{"formula": "CrTi2ZrN4", "sg": "R3m", "xc": "DFT (PBEsol)", "density of states within about 0.4 eV of the Fermi level [states/eV per atom]": 0.379, "spin polarisation near the Fermi level [%]": -4.66, "largest spin moment on one atom [μB]": 1.945}
{"formula": "Hf4O", "sg": "R-3", "case": "V_Hf[0] defect (14-fold site), 30-atom supercell", "xc": "r2SCAN meta-GGA", "mean outward shift of the defect site's first shell of neighbours [Å]": 0.137, "largest shift of a host atom [Å]": 0.158}